Calculated properties

amorphous Sb30Ge6Se57Te7 by DFT-r2SCAN (remark: a learned potential made the glass) → static relative permittivity 20.099
melt-quenched amorphous Si0.84Ca0.16O0.455N0.923 by DFT-r2SCAN (remark: a learned potential made the glass) → static relative permittivity 8.314
melt-quenched amorphous 83.7HfO2–11.6Al2O3–4.7La2O3 (mol%) by DFT-r2SCAN (remark: a learned potential made the glass) → static relative permittivity 17.330
amorphous Ta71Ti15Sc14 oxide by DFT-r2SCAN (remark: a learned potential made the glass) → static relative permittivity 20.897
amorphous Ta52Y48 oxide by DFT-r2SCAN (remark: a learned potential made the glass) → static relative permittivity 19.646
melt-quenched amorphous Si0.53Y0.24Zr0.23O1.144N0.49 by DFT-r2SCAN (remark: a learned potential made the glass) → static relative permittivity 13.138
melt-quenched amorphous 74.2HfO2–14.5Nb2O5–11.3Al2O3 (mol%) by DFT-r2SCAN (remark: a learned potential made the glass) → static relative permittivity 19.235
melt-quenched amorphous Ge18Se70Te12 by DFT-r2SCAN (remark: a learned potential made the glass) → static relative permittivity 10.211
melt-quenched amorphous 36.5B2O3–41.3SiO2–14.3P2O5–7.9Al2O3 (mol%) by DFT-r2SCAN (remark: a learned potential made the glass) → static relative permittivity 4.113
amorphous Si71Al23B6 oxide by DFT-r2SCAN (remark: a learned potential made the glass) → static relative permittivity 4.445
melt-quenched amorphous 30.1La2O3–49.6HfO2–20.3Al2O3 (mol%) by DFT-r2SCAN (remark: a learned potential made the glass) → static relative permittivity 19.153
melt-quenched amorphous 60HfO2–23MgO–12TiO2–5SiO2 (mol%) by DFT-r2SCAN (remark: a learned potential made the glass) → static relative permittivity 18.968
melt-quenched amorphous Ge25Sn7Se41S27 by DFT-r2SCAN (remark: a learned potential made the glass) → static relative permittivity 8.606
amorphous Ta48Te52 oxide by DFT-r2SCAN (remark: a learned potential made the glass) → static relative permittivity 23.402
melt-quenched amorphous 75.6ZnO–20.7MgO–3.6In2O3 (mol%) by DFT-r2SCAN (remark: a learned potential made the glass) → static relative permittivity 11.803
amorphous In58Zn24Ga18 oxide by DFT-r2SCAN (remark: a learned potential made the glass) → static relative permittivity 14.733